{"formula": "CrFeIr2", "sg": "Pmmm", "case": "+3% biaxial strain in the (001) plane, other dimensions held", "xc": "r²SCAN", "theoretical E_g [eV]": 0.00}
{"formula": "C9H5N", "sg": "P-1", "case": "at a pressure of 4 GPa", "xc": "rVV10", "theoretical E_g [eV]": 2.66}
{"formula": "ScAl5B2N8", "sg": "P3m1", "xc": "rSCAN", "theoretical E_g [eV]": 2.61}
{"formula": "CS2Sc4Se", "sg": "Imma", "case": "Imma-ordered, unlike-pair fraction 62%", "xc": "BLYP", "theoretical E_g [eV]": 0.00}
{"formula": "AlF6Rb3", "sg": "I4/mmm", "case": "using the Cs3AlF6 cell parameters", "xc": "evGW0@PBEsol", "theoretical E_g [eV]": 9.25}
{"formula": "AlLaO5Ti", "sg": "C2/c", "xc": "HSE", "theoretical E_g [eV]": 5.13}
{"formula": "As2CsMg3NZn", "sg": "Pmm2", "xc": "HSE", "theoretical E_g [eV]": 0.61}
{"formula": "CdNa2Pb", "sg": "Cmcm", "xc": "HSE", "theoretical E_g [eV]": 0.00}